IrCo3Ni (space group Imm2); SOGGA (remark: doubtful: it includes the strain energy of another functional's geometry); heat of formation 0.04 eV/atom
Ti₄CrMoCo₂ (space group P4/mmm); DFT-PBEsol; heat of formation -0.24 eV/atom
YSc2As3 (space group I4/mmm); DFT-HSE06 (remark: doubtful: it includes the strain energy of another functional's geometry); heat of formation -1.65 eV/atom
ordered Cd₀.₇₅Zn₀.₂₅S₀.₅Te₀.₅ (space group Pmm2); DFT-r2SCAN; heat of formation -0.65 eV/atom
ordered Mg₀.₅Hg₀.₅Te (space group C2/c); DFT (LDA); heat of formation -0.44 eV/atom
LaV₂Si₂C (space group P4/mmm); vdW-DF3-opt1; heat of formation -0.65 eV/atom
W₂ZnC (space group R3̄m); DFT-r2SCAN; heat of formation 0.20 eV/atom
Sc3Ag3VSe8 (space group R-3m); PET-OMat-S (machine-learned potential); heat of formation -0.93 eV/atom
ScGeNO₂ (space group I2₁2₁2₁); DFT-PBEsol; heat of formation -1.86 eV/atom
InV₄NiSe₈ (space group F4̄3m); optB88-vdW (remark: doubtful: it includes the strain energy of another functional's geometry); heat of formation -0.62 eV/atom
WV₄C₅ (space group P3m1); AM05 (remark: doubtful: it includes the strain energy of another functional's geometry); heat of formation 0.01 eV/atom
YNbGe (space group I4/mmm); PET-OMat-S (machine-learned potential); heat of formation -0.65 eV/atom
Sn3Ge7 (space group I-4m2); DFT (LDA) (remark: doubtful: it includes the strain energy of another functional's geometry); heat of formation 0.06 eV/atom
Ba₂Au₃Al₄As (space group P4̄m2); vdW-DF-cx; heat of formation -0.63 eV/atom
PbAs (space group P63/mmc); PET-OMat-S (machine-learned potential) (remark: doubtful: it includes the strain energy of another functional's geometry); heat of formation 0.12 eV/atom
BeCuGaS3 (space group Cc); MS1 (remark: doubtful: it includes the strain energy of another functional's geometry); heat of formation -0.74 eV/atom
Nb₄Ru₅Pt (space group C2/m); DFT (LDA) (remark: doubtful: it includes the strain energy of another functional's geometry); heat of formation -0.27 eV/atom
ZnAl₄As₄S (space group R3m); DFT-r2SCAN; heat of formation -0.70 eV/atom
VWIr10 (space group Imm2); DFT-PBEsol; heat of formation -0.24 eV/atom
W₆PtAl (space group Pm3̄); DFT-PBEsol; heat of formation -0.07 eV/atom
Sc₂Ni₉Ga (space group P4/mmm); DFT-r2SCAN (remark: doubtful); heat of formation -0.34 eV/atom
Pb₂GaNbO₆ (space group Fm3̄m); DFT-HSE06; heat of formation -1.91 eV/atom
LuCoF₅ (space group C2/c); DFT-r2SCAN; heat of formation -3.44 eV/atom
BiGaO₃ (space group R3̄c); MS0; heat of formation -1.49 eV/atom